Computed values

| Formula | Space group | Method | Remark | Bulk elastic modulus [GPa] | lab value |
|---|---|---|---|---|---|
| CoRhLaCa | Amm2 | r2SCAN | doubtful: it relaxed to a cell whose proportions differ from the given one's by over 8% | 48 | - |
| GeSi4C5 | I-4m2 | PET-OMAD-S (machine-learned potential) | - | 206 | - |
| Ag2ScY | Fm-3m | PET-OMat-S (machine-learned potential) | - | 67 | - |
| ST12 Ge | - | r2SCAN | - | 69 | bulk modulus 76 GPa (Ge-III, st12, pressure derivative fixed at 5, compression) |
| Au2YMg | Fm-3m | LDA | - | 105 | - |
| SnPdAg2 | P4/mmm | r2SCAN | - | 113 | - |
| Ga5As4Bi | Imm2 | PET-OMat-S (machine-learned potential) | - | 52 | - |
| Sr2Mn2OS2F2 | I4/mmm | PBEsol | - | 72 | - |